{"compound": "paraelectric lithium tantalate", "method": "mBJ", "computed band gap [eV]": 4.61, "expt.": "LiTaO3 (R3c): band gap 4.7 eV"}
{"compound": "ordered Hg0.5Zn0.5S0.5Se0.5", "space_group": "P3m1, no. 156", "method": "HSE06", "computed band gap [eV]": 0.83}